Simulation summary

crystal; case; functional; remark; ²⁵Mg isotropic hyperfine coupling constant [MHz]; anisotropic ²⁵Mg hyperfine coupling constant b (A∥ = a + 2b) [MHz]
MgO; vacancy-Ti pair (V_O–Ti_Mg), charge +1, spin 1/2, about C2v symmetry, nucleus: Mg with 5 O at 2.06 to 2.10 Å, 4.23 Å from the atom with the most spin; hybrid DFT (HSE06); the isotropic part lacks core polarization; 3.12; 0.17